- reaction Ru(Me-amd)2(CO)2(g) + 4 HCOOH(g) → Ru(s) + 4 HCN(g) + 10 CO(g) + 11 H2(g), Me-amd: N,N'-dimethylacetamidinate: rev-vdW-DF2 (remark: this method missed its lab check, putting depositions too far uphill) ΔG_rxn (300 °C, each gas at 1 bar) 0.28 eV
- reaction 1/2 [RhCl(CO)2]2(g) + 1/4 Si2H6(g) → Rh(s) + 1/2 SiCl2(g) + 2 CO(g) + 3/4 H2(g): RPBE//rev-vdW-DF2 (remark: this method missed its lab check, putting depositions too far uphill) ΔG_rxn (200 °C, each gas at 1 bar) -0.16 eV
- deposition reaction Mo(PF₃)₆ + Si₂H₆ → MoSi₂ + 6 PF₃ + 3 H₂ (solid MoSi₂, all other species gaseous): r2SCAN+rVV10//rev-vdW-DF2 (remark: this method missed its lab check, putting depositions too far uphill) ΔG_rxn (200 °C, each gas at 1 bar) -3.00 eV, ΔG_rxn (300 °C, each gas at 1 bar) -4.01 eV, ΔG_rxn (400 °C, each gas at 1 bar) -5.01 eV